Simulation summary

Na3CeSm2S6 (space group C2/m) was studied in HSE06 (remark: 4f levels left out), where its theoretical Eg^dir equals 2.84 eV.
La4IrPtSe2 (space group P2/m) was studied in r2SCAN+rVV10, where its reflectance at 450 nm equals 35 %, its reflectance at 550 nm equals 26 %, its reflectance at 633 nm equals 21 % and its reflectance at 650 nm equals 22 %.